{"compound": "Sn-for-Si substitution at one site 5.4 Å below the Si-terminated C49-TiSi2(021) surface", "system": "a shortest, c intermediate, b longest axis", "method": "BEEF-vdW on rescaled rev-vdW-DF2 geometries", "remark": "the same calculation in rev-vdW-DF2 missed its lab check on pure metals; the real surface would probably be partly covered by its own adatoms", "Sn-for-Si substitution energy vs. α-Sn(s) and Si(s) [eV]": 1.72}
{"compound": "Nb_Ir in IrAl(110) (Al/Ir-terminated, site depth 4.4 Å)", "method": "rev-vdW-DF2", "remark": "this method missed its lab check on pure metals", "E_f(Nb_Ir) with respect to solid Nb and Ir [eV]": 2.65}
{"compound": "single iridium solute atom on a substitutional site 2.2 Å below the (111) surface of rhodium", "method": "BEEF-vdW on rescaled rev-vdW-DF2 geometries", "remark": "the same calculation in rev-vdW-DF2 missed its lab check on pure metals", "E_f(Ir_Rh) with respect to solid Ir and Rh [eV]": -0.06, "energy of the impurity at this site relative to the same kind of site 4.3 Å deep (negative means more stable here) [eV]": 0.00}
{"compound": "Ta in place of one Al atom 2.9 Å below the Al-terminated NiAl(100) surface", "method": "RPBE on rescaled rev-vdW-DF2 geometries", "remark": "the same calculation in rev-vdW-DF2 missed its lab check on pure metals; the clean slab may be magnetic", "E_f(Ta_Al) with respect to solid Ta and Al [eV]": 1.25}
{"compound": "Al-terminated Al3Ti(110) surface with one Al atom at 5.4 Å depth replaced by Sc", "method": "BEEF-vdW on rescaled rev-vdW-DF2 geometries", "remark": "the same calculation in rev-vdW-DF2 missed its lab check on pure metals", "E_f(Sc_Al) with respect to solid Sc and Al [eV]": 1.04}
{"compound": "Rh in place of one Si atom in the top plane of the Ni/Si-terminated NiSi(111) surface", "system": "axes b < a < c, Rh relaxes off the site", "method": "RPBE on rescaled rev-vdW-DF2 geometries", "remark": "the same calculation in rev-vdW-DF2 missed its lab check on pure metals; a host atom moved far off its site", "E_f(Rh_Si) with respect to solid Rh and Si [eV]": 0.48, "energy of the impurity at this site relative to the same kind of site 4.9 Å deep (negative means more stable here) [eV]": -1.02}
{"compound": "substitutional Mg at a lattice site 1.7 Å below the ferromagnetic Ni(100) surface", "method": "r2SCAN+rVV10 on rescaled rev-vdW-DF2 geometries", "remark": "the same calculation in rev-vdW-DF2 missed its lab check on pure metals", "Mg-on-Ni substitutional formation energy E_form with chemical potentials from the elemental solids (Ni ferromagnetic) [eV]": 0.10, "energy of the impurity at this site relative to the same kind of site 5.2 Å deep (negative means more stable here) [eV]": 0.04}
{"compound": "Sc_Si in CoSi(100) (Co/Si-terminated, site depth 3.0 Å)", "method": "r2SCAN+rVV10 on rescaled rev-vdW-DF2 geometries", "remark": "the same calculation in rev-vdW-DF2 missed its lab check on pure metals; the slab may have a lower magnetic state; the clean slab may be magnetic", "E_f(Sc_Si) with respect to solid Sc and Si [eV]": 0.99}
{"compound": "single niobium solute atom on a substitutional site 3.9 Å below the (100) surface of palladium", "method": "r2SCAN+rVV10 on rescaled rev-vdW-DF2 geometries", "remark": "the same calculation in rev-vdW-DF2 missed its lab check on pure metals", "E_f(Nb_Pd) with respect to solid Nb and Pd [eV]": -2.98}
{"compound": "Zr_Ti in TiSi(210) (Si/Ti-terminated, site depth 3.1 Å)", "system": "axes b < c < a", "method": "RPBE on rescaled rev-vdW-DF2 geometries", "remark": "the same calculation in rev-vdW-DF2 missed its lab check on pure metals", "E_f(Zr_Ti) with respect to solid Zr and Ti [eV]": -0.16, "energy of the impurity at this site relative to the same kind of site 5.1 Å deep (negative means more stable here) [eV]": -0.09}
{"compound": "Sb in place of one Si atom 0.6 Å below the Si-terminated hexagonal MoSi2(10-11) surface", "method": "BEEF-vdW on rescaled rev-vdW-DF2 geometries", "remark": "the same calculation in rev-vdW-DF2 missed its lab check on pure metals", "substitution energy E_sub with SbH3 gas minus 3/2 H2 as the Sb reservoir and solid Si as the Si reservoir [eV]": -1.72, "energy of the impurity at this site relative to the same kind of site 4.5 Å deep (negative means more stable here) [eV]": -2.60}
{"compound": "scandium incorporated substitutionally at one site in the highest atomic plane of the stepped ruthenium (10-15) surface", "method": "RPBE on rescaled rev-vdW-DF2 geometries", "remark": "the same calculation in rev-vdW-DF2 missed its lab check on pure metals", "E_f(Sc_Ru) with respect to solid Sc and Ru [eV]": -1.87, "energy of the impurity at this site relative to the same kind of site 3.9 Å deep (negative means more stable here) [eV]": -1.43}
{"compound": "Ge_W in a-W64B20N16", "system": "average over sites", "method": "RPBE on r2SCAN geometries", "remark": "not checked against measurements; a learned potential made the glass", "E_f of the substitutional defect relative to bulk Ge and bulk W [eV]": 1.26}
{"compound": "W substituting for one N atom in the outermost layer of the TiN(100) surface", "system": "W shifts off the site during geometry optimization", "method": "BEEF-vdW on rescaled rev-vdW-DF2 geometries", "remark": "the same calculation in rev-vdW-DF2 missed its lab check on pure metals", "energy to substitute W for N, with W from W(s) and N released as gaseous NH3 minus 3/2 H2 [eV]": 5.58, "energy of the impurity at this site relative to the same kind of site 4.3 Å deep (negative means more stable here) [eV]": -5.04}
{"compound": "Sc in place of one Ta atom 4.2 Å below the Si-terminated TaSi2(10-12) surface", "method": "r2SCAN+rVV10 on rescaled rev-vdW-DF2 geometries", "remark": "the same calculation in rev-vdW-DF2 missed its lab check on pure metals", "E_f(Sc_Ta) with respect to solid Sc and Ta [eV]": 0.57}
{"compound": "H_Si defect 2.6 Å beneath the Si/Ti-terminated (0001) surface of Ti5Si3", "system": "H in a side position in the vacancy, including vacancy formation", "method": "BEEF-vdW on rescaled rev-vdW-DF2 geometries", "remark": "the same calculation in rev-vdW-DF2 missed its lab check on pure metals", "E_subst(H_Si) relative to ½ H2(g) and Si(s) [eV]": 2.71, "energy of the impurity at this site relative to the same kind of site 5.1 Å deep (negative means more stable here) [eV]": -0.39}
{"compound": "ZrSi2(021) slab with one Rh atom substituted at the Zr site 4.6 Å below its Si-terminated surface", "system": "axes c < a < b", "method": "BEEF-vdW on rescaled rev-vdW-DF2 geometries", "remark": "the same calculation in rev-vdW-DF2 missed its lab check on pure metals", "E_f(Rh_Zr) with respect to solid Rh and Zr [eV]": 2.36}
{"compound": "B_Ni in a-Ni50Ta50", "system": "average over sites", "method": "r2SCAN", "remark": "not checked against measurements; a learned potential made the glass; only 2 sites gave a value", "E_f of the substitutional defect relative to bulk B and bulk Ni [eV]": 0.13}
{"compound": "Rh in place of one Ti atom in the top plane of the Ti(0001) surface", "method": "BEEF-vdW on rescaled rev-vdW-DF2 geometries", "remark": "the same calculation in rev-vdW-DF2 missed its lab check on pure metals; magnetic, but relaxed without spin", "E_f(Rh_Ti) with respect to solid Rh and Ti [eV]": -1.53, "energy of the impurity at this site relative to the same kind of site 4.5 Å deep (negative means more stable here) [eV]": -0.52}
{"compound": "Pd in place of one Ta atom 4.0 Å below the Al-terminated Al3Ta(110) surface", "method": "RPBE on rescaled rev-vdW-DF2 geometries", "remark": "the same calculation in rev-vdW-DF2 missed its lab check on pure metals", "E_f(Pd_Ta) with respect to solid Pd and Ta [eV]": -0.04}
{"compound": "silver replacing one tantalum atom 0.6 Å below the nitrogen-terminated (10-11) face of ε-phase TaN", "system": "Ag shifts off the site during geometry optimization", "method": "RPBE on rescaled rev-vdW-DF2 geometries", "remark": "the same calculation in rev-vdW-DF2 missed its lab check on pure metals; metastable, as the impurity lies lower away from the site", "E_f(Ag_Ta) with respect to solid Ag and Ta [eV]": 1.96}
{"compound": "Ni in place of one Mo atom 4.6 Å below the Mo(100) surface", "method": "r2SCAN+rVV10 on rescaled rev-vdW-DF2 geometries", "remark": "the same calculation in rev-vdW-DF2 missed its lab check on pure metals; run without spin, though it may be magnetic", "substitutional defect formation energy E_f (μ_Ni from ferromagnetic bulk Ni, μ_Mo from bulk Mo) [eV]": 1.06}
{"compound": "Nb_Rh in RhAl(110) (Al/Rh-terminated, site depth 2.3 Å)", "method": "r2SCAN+rVV10 on rescaled rev-vdW-DF2 geometries", "remark": "the same calculation in rev-vdW-DF2 missed its lab check on pure metals", "E_f(Nb_Rh) with respect to solid Nb and Rh [eV]": 2.62, "energy of the impurity at this site relative to the same kind of site 4.3 Å deep (negative means more stable here) [eV]": -0.86}